1. La6Ge2NS [No. 14]: r2SCAN+rVV10 volume 27.7 Å³/atom
2. CoAuS2 [No. 194]: DFT-r2SCAN mean electron effective mass 0.57 m_e